Calculated properties

europium (Eu) (Im-3m, no. 229) by LAK → bulk modulus 19 GPa [experiment: Eu (bcc, Im-3m): bulk modulus = 8.3 GPa (300 K)]
alpha-alumina (R-3c, no. 167) by PET-OMAD, Reuss's bound at 300 K, on a structure that the potential relaxed and DFT didn't → bulk modulus 226 GPa [experiment: bulk modulus = 254 GPa (corundum, adiabatic)]
parascandolaite (potassium magnesium fluoride) by PET-OMat, Reuss's bound at 300 K, on a structure that the potential relaxed and DFT didn't → bulk modulus 61 GPa [experiment: bulk modulus = 75 GPa (cubic perovskite, adiabatic)]
molybdenum (Mo) (Im-3m, no. 229) by HSEsol → bulk modulus 303 GPa [experiment: bulk modulus = 260 GPa (bcc, 293 K, adiabatic)]